{"formula": "thermal atomic layer deposition of Mo on Mo(321) from Mo(C6H6)2 and H2O, with Mo(C6H6)2 dosed first", "case": "doses: 10 Pa for 2 s then 100 Pa for 10 s, with 5 s purges", "xc": "a mean-field microkinetic model on r2SCAN+rVV10//rev-vdW-DF2 (worse than guessing on published processes)", "remark": "this model missed its lab check; every site acts as a step edge in the model; the precursor already loosens a ligand as it lands; the model has no sink for the precursor's carbon, so any that stays limits growth; saturation is unsure, as dense layers rebuild the surface; self-limited growth", "net number of Mo atoms deposited per unit area per cycle at 400 °C [atoms/nm²]": 1.9}
{"formula": "amorphous indium-zinc oxide (1:3 In:Zn)", "case": "In atom (bonded to 5 O; to 6 O without the defect; 2.45 Å from the defect) at an O vacancy (charge +2; the missing O was bonded to 2 In and 2 Zn; nearest metals Zn at 2.3 Å, Zn at 2.4 Å, In at 2.5 Å, In at 2.6 Å and Zn at 2.9 Å)", "xc": "r2SCAN", "remark": "not checked against measurements; a learned potential made the glass; without the cell's charged background, about 0.2 eV higher per unit of positive charge; with the core hole its sign may differ", "initial-state indium 1s core-electron binding energy minus its mean value in the film without defects [eV]": 0.27, "initial-state contribution to the In 1s binding energy shift, referenced to the same atom with no defect present [eV]": 0.56}
{"formula": "beta-Si3N4 (0001) (clean surface)", "case": "C atom (in C6H18N3Si; bonded to 2 H and N, and to Si of the surface) of reacted SiH(NMe2)3 (split into C6H18N3Si (on N and Si) and H (on N)), adsorption density 0.67 nm⁻²", "xc": "HSE06 ΔSCF on r2SCAN+rVV10 geometries", "remark": "its lab check passed, but had no case like this; the surface is metastable, as it has a lower form; other products may be lower", "C 1s core-level binding energy (CLBE, from the surface's pre-adsorption vacuum level, aligned to one measured peak) [eV]": 290.34}
{"formula": "the aqueous cleavage of the Si-Si bond of Si(OH)2-Si on an edge of a ten-atom cage cut from silicon and capped with H, as on a (100) face (a cluster model of silicon) by F⁻ with NH4⁺", "case": "3 further explicit waters, etchant at 1 mol/L, its parts already together, associative path", "xc": "ωB97M-V/SMD//B3LYP-D4", "remark": "this method missed its lab check", "ΔG‡ at 25 °C (maximum rise in G from the reactants or any prior minimum) [kJ/mol]": 33.2, "common logarithm of the transition-state theory (TST) rate per bond per second with 1 molar pre-associated etchant at 25 °C": 7.0}
{"formula": "one He atom on free-standing graphene with a trivacancy", "xc": "r2SCAN+rVV10", "zero-point vibrational energy (ZPVE) correction at the penetration transition state, referenced to the free gas [eV]": 0.087}
{"formula": "Re at an Ta site in a-Cu50Ta50", "case": "sample mean, one value per site", "xc": "r2SCAN", "remark": "not checked against measurements; a learned potential made the glass; only 1 site gave a value; sites were chosen for an easy hop of the host's atom", "Eb(solute–V_Ta), neighbouring pair, positive for attraction [eV]": -0.56, "migration barrier into a neighboring Ta vacancy [eV]": 1.61}
{"formula": "clean Ir(111) surface", "case": "band of the antisymmetric C-H stretch of CH3 bonded to N (2 modes per cell) at the reacting site after the step SiMe3* → SiMe2* + Me* (earlier: SiMe3(NMe2) dissociates at its bond to NMe2), in-plane cell area of 1.0 nm²", "xc": "r2SCAN+rVV10", "remark": "the product may have lower forms", "d_avg of the bonds involved in the stretching mode [angstrom]": 1.096, "Cartesian interatomic force constant along the bond [eV/Å²]": 29.0}
{"formula": "amorphous-phase Ga2O3", "case": "Ga atom (bonded to 4 O; 3.85 Å from the defect) at an O vacancy (charge +2; the missing O was bonded to 3 Ga; nearest metals Ga at 1.9 Å, Ga at 2.4 Å, Ga at 2.7 Å, Ga at 3.0 Å and Ga at 3.2 Å)", "xc": "LAK on r2SCAN geometries", "remark": "such values missed their lab check; a learned potential made the glass", "⁷¹Ga C_Q [MHz]": 14.4}
{"formula": "reaction Ti(N(CH3)2)2Cl2* + SiH3* → Ti(N(CH3)2)2Cl* + SiH3Cl* on Si-terminated C49-TiSi2(021) (axes a < c < b)", "xc": "rev-vdW-DF2", "remark": "this method puts whole depositions too far uphill", "reaction energy at infinite separation of the adsorbed species [eV]": 0.90}
{"formula": "MoSi2", "sg": "I4/mmm", "case": "vacancy-assisted Pd migration, substitutional on the Mo site, paired with V_Mo", "xc": "RPBE on r2SCAN geometries", "remark": "not checked against measurements; an upper bound; activation energies built on it missed their lab check", "in-plane migration barrier, (001) plane [eV]": 5.79, "upper-bound activation energy for migration in three dimensions [eV]": 6.68, "maximum saddle-point energy of the dopant-moving jumps, with the lowest dopant–vacancy pair as zero [eV]": 4.46}
{"formula": "m-HfO2", "case": "S-Sr pair (S_O–Sr_Hf), charge -1, spin 1/2, on the O site with 3 Hf at a mean 2.08 Å, about C1 symmetry, nucleus: S with 2 O at 2.33 to 2.56 Å, 3 Hf at 2.44 to 2.73 Å and 1 Sr at 2.92 Å, part of the defect and with the most spin", "xc": "HSE06", "remark": "this charge is never the stable one; the isotropic part lacks core polarization", "isotropic ³³S hyperfine constant [MHz]": 30.9, "anisotropic ³³S hyperfine parameter b (A∥ = a + 2b) [MHz]": 61.6}
{"formula": "rock-salt MgO", "case": "Na-Na pair (Na_Mg–Na_Mg), charge -1, spin 1/2, about C2v symmetry, nucleus: Mg with 6 O at 2.03 to 2.12 Å, 2.05 Å from the atom with the most spin, mean of 2 alike", "xc": "r2SCAN on HSE06 geometries", "remark": "HSE06, which gave the structure, may spread the hole too far; the isotropic part lacks core polarization", "²⁵Mg isotropic hyperfine coupling constant [MHz]": 3.32, "axial component b of the ²⁵Mg hyperfine tensor (A∥ = A_iso + 2b) [MHz]": -0.35}
{"formula": "bare Rh(111)", "case": "reaction Ta(NMe2)5 → Ta(NMe2)4* + NMe2* (dissociative adsorption), 0.99 nm² cell", "xc": "r2SCAN+rVV10", "remark": "not checked against measurements; r2SCAN+rVV10's magnetism here may be an artefact", "adsorption energy before reaction (negative if bound) [eV]": -2.42, "ΔE_rxn from the separated reactants to the product [eV]": -2.38, "reaction energy relative to the separated reactants, product at the best site found [eV]": -3.53}
{"formula": "Si(100)-(2×1):Cl with one Cl per dimer atom", "case": "etch step (*Si)2(*SiCl)CCl → the surface without it + CCl2(g) (CCl2 leaving, with its neighbour's Cl; C in place of the reacting Si atom), simulation cell of 1.18 nm²", "xc": "r2SCAN+rVV10", "remark": "the saddle covers only part of the step", "ZPE correction to the activation barrier [eV]": -0.09}
{"formula": "WC", "sg": "P-6m2", "case": "Sc-on-W substitution", "xc": "r2SCAN", "remark": "not checked against measurements; may not be converged with the cell's size", "defect formation energy of dissolved Sc, chemical potentials fixed by bulk Sc and bulk W [eV]": 1.74}
{"formula": "vitreous GeS2", "case": "one CO2 molecule", "xc": "transition-state theory on PBE0-D3(BJ) on r2SCAN+rVV10 geometries", "remark": "not checked against measurements; a learned potential made the glass; uncertain by an order of magnitude or more; a real film may be far more permeable; in some cells the barrier is only a lower bound for its path", "log10 of the permeability coefficient in mol/(m·s·Pa) at infinite dilution and 200 °C, median over 5 simulation cells": -18.6, "log10 of the permeability coefficient in mol/(m·s·Pa) at infinite dilution and 400 °C, median over 5 simulation cells": -17.5}
{"formula": "amorphous Al2O3 with 7.2 OH groups/nm²", "case": "surface O atom (bonded to H and 2 Al, and to Hf of the adsorbate; donating an H bond to O; 1.3 Å below the adsorbate-free surface's top heavy atom) beside intact adsorbed Hf(OiPr)4, adsorption density 0.45 nm⁻²", "xc": "r2SCAN on r2SCAN+rVV10 geometries", "remark": "one small patch, and a learned potential made the glass; the surface is metastable, as it has a lower form", "Q_Bader of O (ground state) [e]": -1.57, "Bader charge on core-ionised O, counting the hole's positive charge [e]": -0.95}
{"formula": "TiSi", "sg": "Pnma", "case": "Y-on-Ti substitution", "xc": "r2SCAN", "Y Bader charge [e]": 1.39, "magnetic moment on the Y atom [μ_B]": 0, "relaxation volume [Å^3]": 13.1, "shortest yttrium-silicon distance [angstrom]": 2.67, "shortest yttrium-titanium distance [angstrom]": 3.21}
{"formula": "Ce(C2H7O7P2)(H2O)7³⁺ (aq)", "case": "tricapped trigonal prismatic, singlet, ligand bound by 2 phosphoryl O, protonated at alcohol O and phosphoryl O ×3; ligand, in any protonation state: 1-hydroxyethane-1,1-diphosphonate", "xc": "ωB97M-V/SMD//B3LYP-D4 with no outer waters", "HOMO energy [eV]": -10.740, "LUMO level (possibly a diffuse orbital) [eV]": -3.115, "implicit solvation energy [kJ/mol]": -1765.3, "μ about the COM [D]": 26.04}
{"formula": "gaseous MoO2((CH3)3CNH)(acac)", "case": "acac: acetylacetonate", "xc": "ωB97X-D3(BJ)", "μ_tot [D]": 5.43}
{"formula": "Cd adatom on a free-standing h-BN monolayer with a 21.8° 5-7 grain boundary with N-N bonds", "case": "initial adsorption site, atom arriving from below", "xc": "r2SCAN+rVV10", "net Bader charge of Cd [e]": 0.03, "Hirshfeld atomic spin moment, Cd [μ_B]": 0.00, "net spin moment [μ_B]": 0.0, "distance of closest approach between Cd and N atoms [angstrom]": 3.39, "distance of closest approach between Cd and B atoms [angstrom]": 3.66}
{"formula": "atomic F on the Ru/Si-terminated CsCl-type RuSi(110) surface", "case": "the most weakly bound atom of an adsorbed layer of 9.6 F atoms/nm² (7 per cell), with the others left on the surface, most stable site", "xc": "rev-vdW-DF2", "remark": "metastable, as a structure with another adatom moved lies lower", "frequency ν of the softest of the three localized F modes with the host held fixed [1/cm]": 178, "second lowest of the three F normal-mode frequencies in a rigid host [1/cm]": 239, "vibrational wavenumber of F in the frozen host (highest of its three modes) [1/cm]": 560}
{"formula": "adsorbed Al(Me-amd)(CH3)2 on the aluminum-terminated (100) face of NiAl", "case": "Me-amd: N,N'-dimethylacetamidinate", "xc": "detailed balance with unit sticking on optB88-vdW//rev-vdW-DF2", "remark": "the same calculation in rev-vdW-DF2 missed its lab check on binding energies; some starts fell apart, so it may be short-lived", "log10(kd/s⁻¹) for desorption at 200 °C": -11.3, "log10(kd/s⁻¹) for desorption at 300 °C": -5.5, "log10(kd/s⁻¹) for desorption at 400 °C": -1.5}
{"formula": "gaseous SF4Br", "case": "name: bromotetrafluorosulfur", "xc": "binary-encounter-Bethe (BEB) theory on Hartree-Fock orbitals with an ωB97M-V threshold", "remark": "not checked against measurements; a species has a lower, rearranged form", "Maxwellian electron-impact ionization rate coefficient at Te = 2 eV [m³/s]": 6.7e-17, "Maxwellian electron-impact ionization rate coefficient at Te = 3 eV [m³/s]": 7.5e-16, "Maxwellian electron-impact ionization rate coefficient at Te = 5 eV [m³/s]": 6.6e-15, "Maxwellian electron-impact ionization rate coefficient at Te = 10 eV [m³/s]": 4.5e-14}